First-principles data

| compound | space group | case | method | remark | result |
|---|---|---|---|---|---|
| WV2O6 | P4_2/mnm | (001) facet, terminated by VO2 over WO2 | r2SCAN+U | - | half the trace of the surface stress tensor (tensile positive) 0.1 N/m |
| Ga4V2Hf | I4/mmm | (101) facet, terminated by 2 Ga over V | r²SCAN | - | half the trace of the surface stress tensor (tensile positive) 2.2 N/m |
| CuCaSF | P4/nmm | Nd on the Ca site | r2SCAN with HSE06 band edges | further charges may be stable | non-4f unpaired-electron count for net charge +1 0.00; non-4f unpaired-electron count for net charge 0 1 |
| CdMg2S3 | Fdd2 | (100) facet, terminated by CdMg2S3 over CdMg2S3, from the bulk band edges | r²SCAN | - | IP 6.66 eV |
| AlAsO4 | P3121 | interstitial O | r2SCAN with HSE06 band edges | - | unpaired electron number in the q = +1 state 1; unpaired electron number in the q = 0 state 0.00; unpaired electron number in the q = -1 state 1; unpaired electron number in the q = -2 state 0.00 |
| β-SbO2 | C2/c | (11-1) surface, ending in O (out of SbO) over Sb (out of SbO) and O, from the bulk band edges | HSE | - | CBM depth below vacuum 3.40 eV |
| anti-CdCl2-type Cs2O | - | - | r2SCAN+rVV10 with HSE06 band edges | only lower bounds | p-type Fermi-level pinning energy relative to the valence band maximum 0.23 eV; n-type Fermi-level limit below the conduction band edge -0.64 eV |
| rutile SnO2 | - | vacancy–vacancy defect pair (v_O–v_Sn) | HSE | the host may rearrange around v_O–v_Sn(+1); v_O–v_Sn can rearrange into a lower defect; v_Sn(0) can rearrange into a lower defect; the host may rearrange around v_Sn(0); v_Sn can rearrange into a lower defect | pairing energy for Fermi level in the middle of the gap (energy cost of separating the pair) 2.54 eV |
| monoclinic HfO2 | - | Sc–Zr defect pair (Sc_Hf–Zr_Hf) | r²SCAN | - | pairing energy for Sc_Hf′ + Zr_Hf^× -> (Sc_Hf-Zr_Hf)′ (energy cost of separating the pair) 0.02 eV |
| BaMg4Si3 | P4/mmm | (100) surface, ending in BaMg2Si over Mg2Si2 | r²SCAN | - | work function 2.96 eV |
| AuGaS2 | Cc | Ga on S's site, site 4a at 0.17 0.38 0.18 | r2SCAN with HSE06 band edges | further charges may be stable | ε(3-/2-) − E_v 1.97 eV; E_c − ε(3-/2-) 0.17 eV |
| zircon-type HfSiO4 | - | B–F defect pair (B_Si–F_O) | HSE | - | net magnetic moment of the defect with charge +1 1 μ_B; net magnetic moment of the defect with charge 0 0 μ_B; net magnetic moment of the defect with charge -2 0 μ_B |
| Y3ZnN | Pm-3m | (210) surface, ending in Y2N over YZn and, on the other side, ending in YZn over Y2N | r²SCAN | - | mean E_surf 1.35 J m⁻²; directionally averaged mean tensile surface stress f 1.1 N/m |
| BaLa2Sc2O7 | P42/mnm | K on Ba's site | r2SCAN with HSE06 band edges | further charges may be stable | unpaired electron number in the q = 0 state 1; unpaired electron number in the q = -1 state 0.00 |
| olivine-type Mg2SiSe4 | - | Co on the Mg site, 4a site (0, 0, 0), most favorable growth conditions for the defect | r2SCAN with HSE06 band edges | - | defect formation energy E^f for a mid-gap Fermi level 0.32 eV |
| 4H-SrMnO3 | P63/mmc | (10-12) surface, ending in half a plane of O over Mn | r2SCAN+U | - | filled surface-state position with respect to the VB maximum 0.25 eV; E_CBM − E_SS (lowest unoccupied surface state) 0.45 eV; half the trace of the surface stress tensor (tensile positive) 0.8 N/m |